Computed values

Cl [P2_1/c] by G0W0+BSE => binding energy of the lowest direct exciton 2.075 eV, energy of the lowest bright exciton 4.196 eV
K4Na2SbBi [P-6m2], uniaxial [1-100] strain of -3.6%, laterally clamped by PBE0 => calculated band gap 1.22 eV
Ti3IrPd2Ge2Si [Amm2] by r²SCAN => volume 15.1 Å³ per atom
Hf3GeO8 [I-42m] by PBEsol => volume 10.7 Å³ per atom
Co3Pd2Ni [Imma] by PET-OMat-S (machine-learned potential) (remark: doubtful: it relaxed to a cell whose proportions differ from the given one's by over 8%) => formation energy 0.06 eV per atom
Ba2Lu2O5 [Ima2], +0.75% (100) biaxial strain by PBEsol (remark: doubtful) => hole mass (harmonic mean over directions) 0.863 m_e
LiAg2SbSe4 [P-42m] by PBEsol => hole mass (harmonic mean over directions) 0.837 m_e, shear modulus (Hill average) 4.12 GPa, Young's modulus (Hill average) 10.87 GPa, elastic constant C11 16.51 GPa, elastic constant C12 10.41 GPa
CrFeSi2 [Fm-3m] by PBEsol+SOC => calculated band gap 0.00 eV
RhBi2 [C2/m] by PBEsol => bulk modulus 56 GPa
TaMnNi5Rh [Pmmm] by PBEsol => magnetic moment 0.51 μB per atom
CaPb2Te3 [Immm], ε_[010] = -0.5%, uniaxial by BLYP => calculated smallest direct gap 1.486 eV
CdHgSe2 [R-3m] by PET-OMAD-S (machine-learned potential) => volume 22.6 Å³ per atom